{"formula": "gas-phase dissociative electron attachment e⁻ + GeEtCl2 → GeCl2 + C2H5⁻", "xc": "CCSD(T)//ωB97X-D3(BJ)", "remark": "not checked against measurements", "minimum energy thermochemically required for the reaction at 0 K [eV]": 1.41}
{"formula": "dissociative electron attachment to gas-phase CF₄ yielding CF₃⁻ + F", "xc": "CCSD(T)//ωB97X-D3(BJ)", "remark": "not checked against measurements", "minimum energy thermochemically required for the reaction at 0 K [eV]": 3.80}
{"formula": "gas-phase dissociative ionization e⁻ + AsH2(NEt2) → AsH(NEt2) + H⁺ + 2 e⁻", "xc": "CCSD(T)//ωB97X-D3(BJ)", "remark": "not checked against measurements", "minimum energy thermochemically required for the reaction at 0 K [eV]": 16.42}
{"formula": "H⁻ + Pd channel in DEA to gaseous PdH", "xc": "CCSD(T)//ωB97X-D3(BJ)", "remark": "not checked against measurements", "minimum energy thermochemically required for the reaction at 0 K [eV]": 1.62}
{"formula": "the gas-phase ion-pair formation e⁻ + ZrCpBr → ZrBr⁺ + Cp⁻ + e⁻", "xc": "PBE0-D3(BJ)//ωB97X-D3(BJ)", "remark": "not checked against measurements", "minimum energy thermochemically required for the reaction at 0 K [eV]": 9.77}
{"formula": "gas-phase DEA channel Mn(OAc)₂ + e⁻ → Mn(OAc) + OAc⁻", "xc": "r²SCAN-D4//ωB97X-D3(BJ)", "remark": "not checked against measurements", "minimum energy thermochemically required for the reaction at 0 K [eV]": 1.58}
{"formula": "the gas-phase ion-pair formation e⁻ + NiI2 → NiI⁺ + I⁻ + e⁻", "xc": "CCSD(T)//ωB97X-D3(BJ)", "remark": "not checked against measurements; a ground state's spin is unsure", "minimum energy thermochemically required for the reaction at 0 K [eV]": 8.10}
{"formula": "electron-impact ion-pair formation of B⁺ and H⁻ from gas-phase BH", "xc": "r²SCAN-D4//ωB97X-D3(BJ)", "remark": "not checked against measurements", "minimum energy thermochemically required for the reaction at 0 K [eV]": 11.37}
{"formula": "gas-phase electron-impact dissociative ionization e + GeCl₂ → GeCl⁺ + Cl + 2e", "xc": "PBE0-D3(BJ)//ωB97X-D3(BJ)", "remark": "not checked against measurements", "minimum energy thermochemically required for the reaction at 0 K [eV]": 11.49}
{"formula": "the gas-phase dissociative electron attachment e⁻ + CoHCl2 → CoCl2 + H⁻", "xc": "r²SCAN-D4//ωB97X-D3(BJ)", "remark": "not checked against measurements", "minimum energy thermochemically required for the reaction at 0 K [eV]": 0.89}
{"formula": "gas-phase ion-pair formation e⁻ + ZrCp(OH) → Zr(OH)⁺ + Cp⁻ + e⁻", "xc": "PBE0-D3(BJ)//ωB97X-D3(BJ)", "remark": "not checked against measurements", "minimum energy thermochemically required for the reaction at 0 K [eV]": 8.99}
{"formula": "gas-phase dissociative ionization e⁻ + WCl5(NCMe) → WCl5 + MeCN⁺ + 2 e⁻", "case": "NCMe: acetonitrile", "xc": "ωB97M-V//ωB97X-D3(BJ)", "remark": "not checked against measurements", "minimum energy thermochemically required for the reaction at 0 K [eV]": 12.68}
{"formula": "gas-phase dissociative ionization e⁻ + CoCp(NH3) → Co(NH3)⁺ + Cp + 2 e⁻", "xc": "ωB97M-V//ωB97X-D3(BJ)", "remark": "not checked against measurements; an electronic state is unsure", "minimum energy thermochemically required for the reaction at 0 K [eV]": 9.31}
{"formula": "gas-phase ion-pair formation e⁻ + Hdmap → CH2NMe2⁺ + CH3CHOH⁻ + e⁻", "case": "parent molecule: 1-dimethylamino-2-propanol", "xc": "B2GP-PLYP-D3(BJ)//ωB97X-D3(BJ)", "remark": "not checked against measurements", "minimum energy thermochemically required for the reaction at 0 K [eV]": 9.11}
{"formula": "electron-induced dipolar dissociation of gaseous RhI₄ into I⁻ and rearranged RhI₃⁺", "xc": "PBE0-D3(BJ)//ωB97X-D3(BJ)", "remark": "not checked against measurements; a ground state's spin is unsure", "minimum energy thermochemically required for the reaction at 0 K [eV]": 7.21}
{"formula": "electron-impact fragmentation of RuFCl gas into the cation RuCl⁺ and the atomic anion F⁻", "xc": "ωB97M-V//ωB97X-D3(BJ)", "remark": "not checked against measurements", "minimum energy thermochemically required for the reaction at 0 K [eV]": 9.69}
{"formula": "gas-phase ion-pair formation e⁻ + AlBr3(thf) → AlBr3⁻ + THF⁺ + e⁻", "case": "thf: tetrahydrofuran", "xc": "ωB97M-V//ωB97X-D3(BJ)", "remark": "not checked against measurements", "minimum energy thermochemically required for the reaction at 0 K [eV]": 9.36}
{"formula": "gas-phase ion-pair formation e⁻ + SiMe2F(NHSiMe3) → SiMe2(NHSiMe3)⁺ + F⁻ + e⁻", "xc": "PBE0-D3(BJ)//ωB97X-D3(BJ)", "remark": "not checked against measurements", "minimum energy thermochemically required for the reaction at 0 K [eV]": 8.91}
{"formula": "gas-phase dissociative electron attachment e⁻ + InCl2(dmae) → InCl(dmae) + Cl⁻", "case": "dmae: 2-dimethylaminoethoxo", "xc": "PBE0-D3(BJ)//ωB97X-D3(BJ)", "remark": "not checked against measurements", "minimum energy thermochemically required for the reaction at 0 K [eV]": 0.46}
{"formula": "gas-phase DEA reaction CH₂I + e⁻ → CH₂ + I⁻", "xc": "r²SCAN-D4//ωB97X-D3(BJ)", "remark": "not checked against measurements", "minimum energy thermochemically required for the reaction at 0 K [eV]": -0.23}
{"formula": "gas-phase dipolar dissociation e⁻ + Ir(PF₃) → Ir⁺ + PF₃⁻ + e⁻", "xc": "ωB97M-V//ωB97X-D3(BJ)", "remark": "not checked against measurements; a ground state's spin is unsure", "minimum energy thermochemically required for the reaction at 0 K [eV]": 11.64}
{"formula": "gas-phase electron-impact dissociative ionization e + Ru(O₂CH)₃ → Ru(O₂CH)₂⁺ + O₂CH + 2e", "xc": "r²SCAN-D4//ωB97X-D3(BJ)", "remark": "not checked against measurements", "minimum energy thermochemically required for the reaction at 0 K [eV]": 11.71}
{"formula": "fragmentation of an isolated Ga(OH)₃ molecule into Ga(OH)₂⁻ and OH upon electron attachment", "xc": "CCSD(T)//ωB97X-D3(BJ)", "remark": "not checked against measurements", "minimum energy thermochemically required for the reaction at 0 K [eV]": 2.35}
{"formula": "dissociative electron attachment to gas-phase VOCl₂ yielding VOCl⁻ + Cl", "xc": "r²SCAN-D4//ωB97X-D3(BJ)", "remark": "not checked against measurements", "minimum energy thermochemically required for the reaction at 0 K [eV]": 2.56}